CsCl-type LiTl, r²SCAN geometry / DFT-HSE06 / Fermi velocity averaged over the Fermi surface: 15.0 ×10⁵ m/s
the reaction Mo(C6H6)2(g) + 2 SiCl4(g) + 4 H2(g) → MoSi2(s) + 2 C6H6(g) + 8 HCl(g) / CCSD(T) with measured sublimation enthalpies and rev-vdW-DF2's formation energy of the solid / reaction enthalpy at 298 K: 2.65 eV